Simulation summary

When the (100) surface of Hg2Zn3S4Se in I-4m2 (5.9 Å film) is calculated with DFT (PBEsol), the ionisation energy is 5.58 eV.
When the (11-20) surface of HgGeS in P3m1 (8.9 Å film) is calculated with r2SCAN+SOC, the ionisation energy is 5.25 eV.
When a (110)-oriented surface of Ge$_2$STe in P2$_1$/m, monoclinic (9.9 Å film) is calculated with hybrid DFT (HSE06), the ionisation energy is 5.35 eV.
When a (010)-oriented surface of In$_3$BAs$_2$Sb$_2$ in Cm, monoclinic (8.4 Å film) is calculated with DFT (PBEsol), the ionisation energy is 4.74 eV.
When the (11-20) surface of PbRuTeO6 in P312 (5.3 Å film) is calculated with hybrid DFT (HSE06), the ionisation energy is 6.55 eV.
We ran mBEEF on a (11$\bar{2}$0)-oriented surface of KRhSe$_2$ in R3m, rhombohedral (7.7 Å film) and found that its ionisation energy is 3.96 eV.
When the (110) surface of NiTeO4 in Imma (4.3 Å film) is calculated with DFT (r2SCAN) (remark: not the ground state), the ionisation energy is 6.23 eV.
When a (010)-oriented surface of copper germanium sulfide in Cmc2$_1$, orthorhombic (9.6 Å film) is calculated with DFT (PBEsol), the ionisation energy is 5.01 eV.
When a (11$\bar{2}$0)-oriented surface of CsMnBiCl$_6$ in P312, trigonal (13.7 Å film) is calculated with DFT (PBEsol), the ionisation energy is 5.66 eV.
When the (11-20) surface of RbY2TlS4 in P-6m2 (4.0 Å film) is calculated with HISS, the ionisation energy is 6.23 eV.
When the (11-20) surface of KBrF6 in R-3m (11.5 Å film) is calculated with hybrid DFT (HSE06), the ionisation energy is 8.95 eV.
When the (11-20) surface of SrZnSi in P63/mmc (6.4 Å film) is calculated with hybrid DFT (HSE06), the ionisation energy is 3.74 eV.
We ran DFT (PBEsol) on the (10-11) surface of hexagonal Gd2O2S in P-3m1 (8.9 Å film) and found that its ionisation energy is 2.03 eV.
We ran hybrid DFT (HSE06) on the (11-20) surface of Ge3C in R-3m (3.6 Å film) and found that its ionisation energy is 4.67 eV.
We ran DFT (r2SCAN) on a (100)-oriented surface of Na$_2$CdTiO$_4$ in I$\bar{4}$, tetragonal (7.6 Å film) and found that its ionisation energy is 5.87 eV.
When an atomically thin sheet of Pt$_3$NiO$_8$ in R$\bar{3}$m, rhombohedral (1 layer) is calculated with HISS, the ionisation energy is 9.37 eV.